- α-Al2O3 [R-3c], N on O's site next to Si on Al's site, charge -1, spin 1/2, about C1 symmetry, nucleus: O with 3 Al at 1.78 to 1.90 Å, 2.36 Å from the atom with the most spin: PBEsol on HSE06 geometries (remark: this charge is never the stable one) isotropic hyperfine parameter a for ¹⁷O -70.7 MHz, ¹⁷O anisotropic hfi parameter (A∥ − a)/2 -8.69 MHz, oxygen-17 quadrupole coupling constant (QCC) 2.12 MHz, net spin within the atom's Voronoi cell 0.069 electrons